DFT results

formula & space group & functional & remark & electron band mass [m_e] \\
\hline
HfZr3SSe7 & P3m1 & r2SCAN+rVV10 & - & 0.54 \\
As2SSe2 & R-3m & N12 & - & 0.15 \\
Mg3Cd3S4Te2 & P3m1, trigonal & LDA & - & 0.13 \\
AgCuAl2S2Te2 & C2 & HSE06 & - & 0.23 \\
ordered AlSb0.625As0.375 & R3, rhombohedral & MS1 & - & 0.07 \\
Ba2ScAgO4 & P4/mmm & SCAN+rVV10 & - & 1.49 \\
MgGeS2 & R-3m, rhombohedral & PBEsol & doubtful & 0.29 \\
Pb6SSeTe4 & P3m1, trigonal & HLE17 & doubtful & 0.20 \\
Li6S2Se & I4/mmm, tetragonal & PBEsol & doubtful & 0.39 \\
Ag3TaTe4 & P-43m, cubic & r²SCAN & - & 1.06 \\
InGa3AlAs5 & R3m, rhombohedral & AK13 & - & 0.09 \\
CuHg2As2O8 & P-1, triclinic & PBEsol & doubtful: two programs disagree under PBEsol & 0.74 \\
Hf2ZrS4Se2 & P3m1, trigonal & TASK & - & 0.65 \\
Ca2ScNbO6 & Fm-3m, cubic & N12 & - & 0.60 \\
PoGa2Se4 & I4/m, tetragonal & r2SCAN+D3(BJ) & - & 0.26 \\
AgCuMgSiSe4 & I-4, tetragonal & r2SCAN+D3(BJ)-ATM & - & 0.16 \\
Ga2BNP2 & Cm, monoclinic & r²SCAN & - & 0.34 \\
Ac2SeSBr2 & P-4m2, tetragonal & PBEsol & - & 0.55 \\
SrCa2As2 & P-3m1, trigonal & r2SCAN+SOC & - & 0.71 \\
InGaAlBSb4 & I-4, tetragonal & PBEsol & doubtful & 0.23 \\
CaZn7O8 & P3m1, trigonal & MN12-L & - & 0.19 \\
Na2HOCl & P4mm & r2SCAN+D3(BJ) & - & 0.45 \\
CaBi2S4 & C2/m, monoclinic & LDA & - & 0.26 \\
Rb5CuSb2 & R-3m, rhombohedral & r2SCAN+D3(BJ) & - & 0.21 \\
ZrRhBi & F-43m, cubic & LDA & doubtful & 0.70 \\
Zn6Ta3VO16 & Cm, monoclinic & PBEsol & doubtful & 6.63 \\
ZnYGaSe2STe & P1, triclinic & TASK & - & 0.53 \\
Li2TaNb5O16 & P1, triclinic & PBEsol & - & 1.42 \\
Sc2InGa3N6 & P-3m1, trigonal & r²SCAN & - & 0.39 \\
TlNaCdSnS4 & I-4, tetragonal & LDA & doubtful: it relaxed to a cell whose proportions differ from the given one's by over 8% & 0.46 \\
BaSb2O4 & R-3m, rhombohedral & r2SCAN+D4 & - & 1.47 \\
SrZn2Cl2F4 & Cm, monoclinic & r²SCAN & - & 0.48 \\